BiSbTe3 (space group P2/m), Sr on Bi's site, an ordered alloy; r2SCAN+rVV10 with HSE06 band edges (remark: this method missed its lab check); highest stable charge: 0.00 e; lowest stable charge: -1 e
wurtzite AlN, Ca substitutional on Al paired with H at an interstitial site, net charge 0 e; r2SCAN meta-GGA (remark: such values missed their lab check, which had only other elements); initial-state Al 2p binding-energy shift from the perfect crystal (mean over 3 atoms 2.1 Å from the defect's centre): 0.38 eV; initial-state Al 2p binding-energy shift from the perfect crystal (mean over 3 atoms 3.8 Å from the defect's centre): 0.15 eV
a-SiO₂ with a free-OH surface coverage of 1.4 groups/nm², etch step (*O)Si(OH)3 + H2O(g) + H2O(g) → *OH + H2O(g) + Si(OH)4(g) (H2O breaking the last Si-O back bond, with a second H2O as the proton's relay; once the site has reacted with 2 H2O), at the Si atom initially coordinated to four O atoms at 1.62, 1.62, 1.63 and 1.64 Å, breaking the 1.64 Å bond, 1.45 nm² supercell; RPBE//r2SCAN+rVV10 (remark: not checked against measurements; one patch of a glass that a learned potential made; one site of one small amorphous model; the surface is metastable, as it has a lower form); co-adsorption energy of both molecules before reaction (negative if bound): -0.32 eV; reaction energy (from the separated reactants to the separated products): 0.04 eV; reaction energy (from the separated reactants to the adsorbed products, before desorption): -0.07 eV; desorption energy of both gaseous products: 0.11 eV
α-AlF₃(011̄2) + 1 AlF₃, ligand transfer F* + CCl4 → Cl* + CFCl3, which hands Cl to the added Al atom (originally bonded to 5 F), 1.92 nm² supercell; HSE06-D3(BJ)//r2SCAN+rVV10 (remark: not checked against measurements; includes a rearrangement after desorption); desorption energy of the gaseous product: -0.72 eV
4H-SiC (space group P63mc), interstitial Co, 4H polytype, charge +1, 2 unpaired electrons, no free-carrier scattering, 1e20 defects/cm³, 300 K, relaxation-time approximation; PBEsol (partly with r2SCAN force constants) + T-matrix and Boltzmann transport (remark: the same calculation in r2SCAN missed its lab check on dopants that give free carriers; the defect's scattering is probably a little low; leaves out scattering by the defect's spin or reorientation); phonon frequency (below which 50% of the heat is carried): 2.6 THz; phonon mean free path (below which 50% of the heat is carried): 1200 nm
Hf₀.₅Zr₀.₅O₂ + 3.12 at.% Be (cation basis), orthorhombic Pbca, antipolar, with 1.56% of O sites empty to balance the dopant charge, epitaxially strained to the (001) plane of the polar phase at -2% biaxial strain, in its own lowest-energy orientation, single Zr₁₆Hf₁₅BeO₆₃ SQS; r2SCAN meta-GGA (remark: not checked against measurements); shortest edge of the pseudocubic cell: 4.948 Å; middle edge of the pseudocubic cell: 5.156 Å; longest edge of the pseudocubic cell: 5.265 Å
a-ZrO₂ on a-Al₂O₃, O atom (bonded to 3 Al at 1.81 to 1.83 Å; 2.4 Å from the defect's centre; 3.9 Å into the amorphous Al2O3 from the other interface) at an O vacancy (charge 0; 5.2 Å into the amorphous Al2O3 from the interface) in a stack; HSE06 ΔSCF (remark: atoms' shifts narrowly missed their lab check; one small model of the interface; includes this model's interface dipole); core-level O 1s binding-energy shift (relative to the mean line inside the amorphous ZrO2 without the defect): 0.98 eV
bare (010) surface of NiSi (space group Pnma, b < a and b < c), N atom (bonded to 2 C and Ta, and to Ni of the surface) of intact adsorbed Ta(NtBu)(NEt2)3, surface coverage 0.44 nm⁻²; r2SCAN+rVV10 (remark: the thin slab distorts; the surface is metastable, as it has a lower form); shortest bond length N-C: 1.48 Å; longest bond length N-C: 1.50 Å; bond length N-Ta: 2.08 Å; bond length N-Ni (to the surface): 2.10 Å; height above the adsorbate-free surface's top heavy atom: 2.7 Å